We ran sX-LDA on Al2Te3(010) [No. 9] (19.0 Å thin film) and found that its electron affinity χ is 4.1 eV.
When Ca2BiSb(11-20) [No. 160] (7.3 Å thin film) is calculated with r2SCAN, the electron affinity χ is 3.8 eV.
When ordered Cd0.6Zn0.4S(100) [No. 5] (13.4 Å thin film) is calculated with r2SCAN+D4, the electron affinity χ is 4.8 eV.
When the (010) surface of Sr2YSbO6 [P21/c] (11.7 Å film) is calculated with SG4, the electron affinity χ is 3.0 eV.
We ran r2SCAN on Sc2S3(001) [No. 70] (16.4 Å thin film) and found that its electron affinity χ is 4.2 eV.
When InAl4As3Sb2(010) [No. 8] (8.4 Å thin film) is calculated with SCAN, the electron affinity χ is 4.1 eV.
We ran rev-vdW-DF2 on a sheet of BiSbSeTe2 [Cm] (1 layer) (remark: doubtful) and found that its electron affinity χ is 4.9 eV.
We ran r2SCAN on KCrO2(11-20) [No. 194] (7.6 Å thin film) (remark: not the ground state) and found that its electron affinity χ is 0.9 eV.
We ran PBEsol on Cs2In2As2O(010) [No. 12] (4.3 Å thin film) and found that its electron affinity χ is 1.9 eV.
We ran PBEsol on a (11-20) film of YTlGeBr6 (about 14 Å thick (on the ordered crystal's own axes), with I for the outermost Br) and found that its electron affinity χ is 3.3 eV.
When the (11-20) surface of Sc2Te3 [R-3] (10.6 Å film) is calculated with LDA, the electron affinity χ is 5.1 eV.
We ran r2SCAN+rVV10 on the (11-20) surface of BeCdSSe [P3m1] (17.1 Å film) and found that its electron affinity χ is 3.5 eV.
We ran optPBE-vdW on TlMnCl3(010) [No. 62] (7.5 Å thin film) and found that its electron affinity χ is 3.9 eV.
When a free-standing 2D crystal of ZrICl [No. 12] (layer count 1) is calculated with r2SCAN+D3(BJ), the electron affinity χ is 3.5 eV.
When Cd3SSe2(10-10) [No. 186] (7.3 Å thin film) is calculated with HSEsol, the electron affinity χ is 4.1 eV.
When Ge2Si(10-10) [No. 164] (3.4 Å film with H-terminated surfaces) is calculated with r2SCAN, the electron affinity χ is 2.7 eV.